compound; case; theory; remark; d_Ru-O [Å]; shortest Ru-Ru bond distance [Å]; largest bonded Ru–Ru distance [Å]; surface–adsorbate Ru–Hf bond length [Å]
(0001) face of ruthenium with 25% of its hcp hollows filled by oxygen in a 2×2 superstructure; "surface Ru atom (bonded to O and 9 Ru, and to Hf of the adsorbate; 1.2 Å below the adsorbate-free surface's top heavy atom; one of 2 alike) beside the adsorbed product of the step Hf(NMe2)4 → Hf(NMe2)3* + NMe2*, coverage 0.99 per nm²"; r2SCAN+rVV10; the product may have lower forms; 2.08; 2.54; 2.83; 2.74